{"compound": "interstitially dissolved oxygen at the asymmetric 86° boundary between (8 -9 1 5) and (4 -3 -1 -15) facing planes in hcp ruthenium", "system": "MLFF-screened site, rank 136 out of 143 counting from the most stable, areal solute concentration 0.97 atoms/nm²", "method": "DFT-PBEsol", "remark": "not checked against measurements", "segregation energy from its most stable site in bulk Ru (negative if bound) [eV]": -0.10}